* Al2AsBi (space group I-42d), (110) surface, 4.3 Å film: LDA conduction band minimum below the vacuum level 3.7 eV
* orthorhombic gallium(III) sulfide (space group Cmc2_1, #36), two-dimensional structure, 1 layer thick: HISS conduction band minimum below the vacuum level 4.3 eV